First-principles data

PBE0-D3(BJ)//ωB97X-D3(BJ) run on dissociative electron capture by gaseous NbI2 to give NbI + I⁻ (remark: not checked against measurements) finished: 0 K thermochemical limit for the reaction = 0.51 eV